First-principles data

clean Mo(110) surface, reaction ZnEt2 → ZnEt* + Et* (ZnEt2 = diethylzinc) at a full inhibitor layer of butanethiol (bound by BuSH → C4H9S* + ½ H2; 5.9 per nm²), less one molecule per cell,, 1.54 nm² surface unit cell by r²SCAN+rVV10 => reacting Zn-C distance at the transition state 2.58 Å, reacting Zn-Mo distance at the transition state 2.69 Å, reacting C-Mo distance at the transition state 2.33 Å